{"compound": "ordered Hg0.5Cd0.5Se", "space_group": "No. 160", "method": "HSE12s", "computed lowest direct bandgap [eV]": 0.567}